Calculated properties

Task: estimate the r²SCAN result for cubic perovskite CaCoH3.
Answer: ρ 3.87 g/cm³, formation energy ΔE_cp relative to the most competing phases 5 meV atom⁻¹ and cohesive energy E_c 3.28 eV per atom

Q: What does r²SCAN give for RhSF (P63mc)?
A: The ρ is 5.31 g/cm³, the formation energy ΔE_cp relative to the most competing phases is -61 meV atom⁻¹ and the cohesive energy E_c is 4.30 eV per atom.

Task: estimate the r²SCAN result for V2Cr2GaAl (P3m1).
Answer: ρ 5.92 g/cm³, formation energy ΔE_cp relative to the most competing phases 38 meV atom⁻¹, cohesive energy E_c 3.98 eV per atom and DOS at E_F 0.37 per eV per atom

Task: estimate the r²SCAN result for NbMnAuSnSi (P21/m).
Answer: ρ 9.12 g/cm³, formation energy ΔE_cp relative to the most competing phases 187 meV atom⁻¹, cohesive energy E_c 4.43 eV per atom and DOS at E_F 0.45 per eV per atom

Q: What does r²SCAN give for GaMo3O6 (R-3)?
A: The ρ is 6.21 g/cm³, the formation energy ΔE_cp relative to the most competing phases is 71 meV atom⁻¹ and the cohesive energy E_c is 5.56 eV per atom.

Task: estimate the r²SCAN result for Zr2TaTc4C3 (I4/mmm).
Answer: ρ 9.93 g/cm³, cohesive energy E_c 7.22 eV per atom and DOS at E_F 0.441 per eV per atom

Q: What does r²SCAN give for ZnGaN2 (P3m1) (spin-unpolarized)?
A: The ρ is 5.50 g/cm³, the cohesive energy E_c is 3.75 eV per atom and the DOS at E_F is 0.088 per eV per atom.

Q: What does r²SCAN give for Sr3As2 (Pnma)?
A: The ρ is 4.23 g/cm³ and the cohesive energy E_c is 3.55 eV per atom.

Q: What does r2SCAN+rVV10 give for AgInAsO5 (P-1)?
A: The ρ is 6.02 g/cm³, the formation energy ΔE_cp relative to the most competing phases is 216 meV atom⁻¹ and the cohesive energy E_c is 3.97 eV per atom.

Q: What does r2SCAN+rVV10 give for MnC6S (Amm2)?
A: The ρ is 2.46 g/cm³, the formation energy ΔE_cp relative to the most competing phases is 126 meV atom⁻¹, the cohesive energy E_c is 6.75 eV per atom and the DOS at E_F is 0.00 per eV per atom.

Q: What does r²SCAN give for VPd2Ge3 (Pmc21) (spin-unpolarized)?
A: The ρ is 8.65 g/cm³, the cohesive energy E_c is 4.43 eV per atom and the DOS at E_F is 0.407 per eV per atom.

Q: What does r²SCAN give for Zr3Co4Si4 (I4/mmm)?
A: The ρ is 6.63 g/cm³, the formation energy ΔE_cp relative to the most competing phases is 17 meV atom⁻¹, the cohesive energy E_c is 5.73 eV per atom and the DOS at E_F is 0.58 per eV per atom.